Simulation summary

Calculations on the Si_O defect in argutite (germanium oxide) with DD-RSH-CAM (remark: a further charge may be stable) yield a max. stable charge state q of 6 e.